Computed values

- Al1 Cs2 F5 (P4/mmm, no. 123), gallium on the aluminum site, 1/4 substitution: PBEsol energy of substitution 3.5 eV
- AlB2-type HfB2 (P6/mmm), Cr substituting for Hf, 1 in 8: PBEsol (remark: doubtful) energy of substitution 3.1 eV
- SrHfB2C2 (P-3m1), N substituting for C, 1 in 8: r2SCAN energy of substitution 1.0 eV
- 2H-ScCuO2 (P63/mmc), Mo substituting for Sc, 1 in 8: r2SCAN energy of substitution 5.5 eV